[r2SCAN+rVV10] InOBr (space group Pmmn): rms displacement u_rms of In along [100] at T = 298 K = 0.078 Å, In rms displacement from equilibrium along b, ⟨u_b²⟩^(1/2), at 298 K = 0.074 Å, u_rms of In along c at 298 K = 0.110 Å, rms displacement u_rms of O along [100] at T = 298 K = 0.086 Å, O rms displacement from equilibrium along b, ⟨u_b²⟩^(1/2), at 298 K = 0.075 Å, u_rms of O along c at 298 K = 0.117 Å
[r2SCAN meta-GGA] Ta8W intermetallic (space group I4/mmm, #139): u_rms of Ta along c at 298 K = 0.062 Å, r.m.s. amplitude of thermal vibration of Ta transverse to the c-axis at T = 298 K = 0.065 Å, u_rms of W along c at 298 K = 0.056 Å, r.m.s. amplitude of thermal vibration of W transverse to the c-axis at T = 298 K = 0.061 Å
[r2SCAN+U] magnesium manganese niobium oxide (Mg2MnNb2O8) (space group C2/c, #15): rms displacement u_rms of Mg along [100] at T = 298 K = 0.087 Å, Mg rms displacement from equilibrium along b, ⟨u_b²⟩^(1/2), at 298 K = 0.073 Å, u_rms of Mg along c at 298 K = 0.071 Å, rms displacement u_rms of Mn along [100] at T = 298 K = 0.081 Å, Mn rms displacement from equilibrium along b, ⟨u_b²⟩^(1/2), at 298 K = 0.084 Å, u_rms of Mn along c at 298 K = 0.077 Å
[r2SCAN+U] BCAO (BaCo2(AsO4)2) (space group R-3, #148): u_rms of Ba along c at 298 K = 0.114 Å, r.m.s. amplitude of thermal vibration of Ba transverse to the c-axis at T = 298 K = 0.106 Å, u_rms of Co along c at 298 K = 0.097 Å, r.m.s. amplitude of thermal vibration of Co transverse to the c-axis at T = 298 K = 0.070 Å, u_rms of As along c at 298 K = 0.081 Å, r.m.s. amplitude of thermal vibration of As transverse to the c-axis at T = 298 K = 0.067 Å
[r2SCAN meta-GGA] HfSrGeO5 (space group C2/c, #15): rms displacement u_rms of Ge along [100] at T = 298 K = 0.064 Å, Ge rms displacement from equilibrium along b, ⟨u_b²⟩^(1/2), at 298 K = 0.061 Å, u_rms of Ge along c at 298 K = 0.072 Å, rms displacement u_rms of O along [100] at T = 298 K = 0.095 Å, O rms displacement from equilibrium along b, ⟨u_b²⟩^(1/2), at 298 K = 0.082 Å, u_rms of O along c at 298 K = 0.096 Å
[r2SCAN meta-GGA] Ca2RhSbO6 (space group P21/c): rms displacement u_rms of Ca along [100] at T = 298 K = 0.078 Å, Ca rms displacement from equilibrium along b, ⟨u_b²⟩^(1/2), at 298 K = 0.075 Å, u_rms of Ca along c at 298 K = 0.081 Å, rms displacement u_rms of Rh along [100] at T = 298 K = 0.052 Å, Rh rms displacement from equilibrium along b, ⟨u_b²⟩^(1/2), at 298 K = 0.050 Å, u_rms of Rh along c at 298 K = 0.052 Å
[r2SCAN meta-GGA] orthorhombic nickel germanide (space group Pnma, #62): rms displacement u_rms of Ni along [100] at T = 298 K = 0.070 Å, Ni rms displacement from equilibrium along b, ⟨u_b²⟩^(1/2), at 298 K = 0.079 Å, u_rms of Ni along c at 298 K = 0.073 Å, rms displacement u_rms of Ge along [100] at T = 298 K = 0.072 Å, Ge rms displacement from equilibrium along b, ⟨u_b²⟩^(1/2), at 298 K = 0.070 Å, u_rms of Ge along c at 298 K = 0.074 Å
[r2SCAN+rVV10] Rb3I2Cl (space group P-3m1, #164): u_rms of Rb along c at 298 K = 0.187 Å, r.m.s. amplitude of thermal vibration of Rb transverse to the c-axis at T = 298 K = 0.184 Å, u_rms of I along c at 298 K = 0.185 Å, r.m.s. amplitude of thermal vibration of I transverse to the c-axis at T = 298 K = 0.187 Å, u_rms of Cl along c at 298 K = 0.186 Å, r.m.s. amplitude of thermal vibration of Cl transverse to the c-axis at T = 298 K = 0.180 Å
[r2SCAN meta-GGA] magnesium gold fluoride (MgAuF5) (space group P-1, #2): rms displacement u_rms of F along [100] at T = 298 K = 0.137 Å, F rms displacement from equilibrium along b, ⟨u_b²⟩^(1/2), at 298 K = 0.128 Å, u_rms of F along c at 298 K = 0.134 Å
[r2SCAN meta-GGA] GaCu2LaSr2O7 (space group Ima2, #46): rms displacement u_rms of O along [100] at T = 298 K = 0.093 Å, O rms displacement from equilibrium along b, ⟨u_b²⟩^(1/2), at 298 K = 0.090 Å, u_rms of O along c at 298 K = 0.090 Å
[r2SCAN meta-GGA] gadolinium tungsten oxide (Gd2WO6) (space group P2/c, #13): rms displacement u_rms of O along [100] at T = 298 K = 0.081 Å, O rms displacement from equilibrium along b, ⟨u_b²⟩^(1/2), at 298 K = 0.080 Å, u_rms of O along c at 298 K = 0.077 Å
[r2SCAN meta-GGA] NbNiSi (space group Pnma): rms displacement u_rms of Nb along [100] at T = 298 K = 0.055 Å, Nb rms displacement from equilibrium along b, ⟨u_b²⟩^(1/2), at 298 K = 0.060 Å, u_rms of Nb along c at 298 K = 0.057 Å, rms displacement u_rms of Ni along [100] at T = 298 K = 0.071 Å, Ni rms displacement from equilibrium along b, ⟨u_b²⟩^(1/2), at 298 K = 0.067 Å, u_rms of Ni along c at 298 K = 0.064 Å
[r2SCAN meta-GGA] WNa3O4F (space group Pnma, #62): rms displacement u_rms of O along [100] at T = 298 K = 0.157 Å, O rms displacement from equilibrium along b, ⟨u_b²⟩^(1/2), at 298 K = 0.151 Å, u_rms of O along c at 298 K = 0.131 Å, rms displacement u_rms of F along [100] at T = 298 K = 0.104 Å, F rms displacement from equilibrium along b, ⟨u_b²⟩^(1/2), at 298 K = 0.122 Å, u_rms of F along c at 298 K = 0.121 Å
[r2SCAN meta-GGA] magnesium cobalt phosphide (MgCo6P4) (space group P-6m2, #187): u_rms of Mg along c at 298 K = 0.079 Å, r.m.s. amplitude of thermal vibration of Mg transverse to the c-axis at T = 298 K = 0.089 Å, u_rms of Co along c at 298 K = 0.066 Å, r.m.s. amplitude of thermal vibration of Co transverse to the c-axis at T = 298 K = 0.060 Å, u_rms of P along c at 298 K = 0.060 Å, r.m.s. amplitude of thermal vibration of P transverse to the c-axis at T = 298 K = 0.060 Å
[r2SCAN+U] calcium vanadium oxide (Ca2V3O8) (space group C2/m, #12): rms displacement u_rms of Ca along [100] at T = 298 K = 0.074 Å, Ca rms displacement from equilibrium along b, ⟨u_b²⟩^(1/2), at 298 K = 0.078 Å, u_rms of Ca along c at 298 K = 0.085 Å, rms displacement u_rms of V along [100] at T = 298 K = 0.075 Å, V rms displacement from equilibrium along b, ⟨u_b²⟩^(1/2), at 298 K = 0.072 Å, u_rms of V along c at 298 K = 0.065 Å
[r2SCAN+rVV10] Ag(C4H4N2)(NO2) (space group C2/c, #15): rms displacement u_rms of O along [100] at T = 298 K = 0.216 Å, O rms displacement from equilibrium along b, ⟨u_b²⟩^(1/2), at 298 K = 0.213 Å, u_rms of O along c at 298 K = 0.216 Å, rms displacement u_rms of N along [100] at T = 298 K = 0.179 Å, N rms displacement from equilibrium along b, ⟨u_b²⟩^(1/2), at 298 K = 0.154 Å, u_rms of N along c at 298 K = 0.181 Å
[r2SCAN+rVV10] gallium dibromide (GaBr2) (space group Pnna, #52): rms displacement u_rms of Ga along [100] at T = 298 K = 0.183 Å, Ga rms displacement from equilibrium along b, ⟨u_b²⟩^(1/2), at 298 K = 0.208 Å, u_rms of Ga along c at 298 K = 0.208 Å, rms displacement u_rms of Br along [100] at T = 298 K = 0.174 Å, Br rms displacement from equilibrium along b, ⟨u_b²⟩^(1/2), at 298 K = 0.189 Å, u_rms of Br along c at 298 K = 0.188 Å
[r2SCAN meta-GGA] Cu4La4O4Se3S (space group P4mm, #99): u_rms of Se along c at 298 K = 0.098 Å, r.m.s. amplitude of thermal vibration of Se transverse to the c-axis at T = 298 K = 0.094 Å, u_rms of S along c at 298 K = 0.096 Å, r.m.s. amplitude of thermal vibration of S transverse to the c-axis at T = 298 K = 0.102 Å
[r2SCAN meta-GGA] lutetium zirconium oxide (Lu4Zr3O12) (space group P-1, #2): rms displacement u_rms of O along [100] at T = 298 K = 0.074 Å, O rms displacement from equilibrium along b, ⟨u_b²⟩^(1/2), at 298 K = 0.075 Å, u_rms of O along c at 298 K = 0.083 Å
[r2SCAN+rVV10] NH3BH3 (space group Cmc21): rms displacement u_rms of N along [100] at T = 298 K = 0.185 Å, N rms displacement from equilibrium along b, ⟨u_b²⟩^(1/2), at 298 K = 0.182 Å, u_rms of N along c at 298 K = 0.201 Å, rms displacement u_rms of H along [100] at T = 298 K = 0.271 Å, H rms displacement from equilibrium along b, ⟨u_b²⟩^(1/2), at 298 K = 0.256 Å, u_rms of H along c at 298 K = 0.259 Å
[r2SCAN meta-GGA] MoErO4F (space group P21/c, #14): rms displacement u_rms of Er along [100] at T = 298 K = 0.073 Å, Er rms displacement from equilibrium along b, ⟨u_b²⟩^(1/2), at 298 K = 0.076 Å, u_rms of Er along c at 298 K = 0.067 Å, rms displacement u_rms of Mo along [100] at T = 298 K = 0.076 Å, Mo rms displacement from equilibrium along b, ⟨u_b²⟩^(1/2), at 298 K = 0.068 Å, u_rms of Mo along c at 298 K = 0.073 Å
[r2SCAN+rVV10] CdAg2P2S6 (space group C2/c, #15): rms displacement u_rms of Ag along [100] at T = 298 K = 0.132 Å, Ag rms displacement from equilibrium along b, ⟨u_b²⟩^(1/2), at 298 K = 0.134 Å, u_rms of Ag along c at 298 K = 0.280 Å, rms displacement u_rms of Cd along [100] at T = 298 K = 0.130 Å, Cd rms displacement from equilibrium along b, ⟨u_b²⟩^(1/2), at 298 K = 0.120 Å, u_rms of Cd along c at 298 K = 0.145 Å
[r2SCAN meta-GGA] GdFeO3-type SRO: rms displacement u_rms of O along [100] at T = 298 K = 0.088 Å, O rms displacement from equilibrium along b, ⟨u_b²⟩^(1/2), at 298 K = 0.084 Å, u_rms of O along c at 298 K = 0.082 Å
[r2SCAN meta-GGA] Lu2O4 (space group C2/m, #12): rms displacement u_rms of Lu along [100] at T = 298 K = 0.059 Å, Lu rms displacement from equilibrium along b, ⟨u_b²⟩^(1/2), at 298 K = 0.059 Å, u_rms of Lu along c at 298 K = 0.059 Å, rms displacement u_rms of O along [100] at T = 298 K = 0.067 Å, O rms displacement from equilibrium along b, ⟨u_b²⟩^(1/2), at 298 K = 0.075 Å, u_rms of O along c at 298 K = 0.072 Å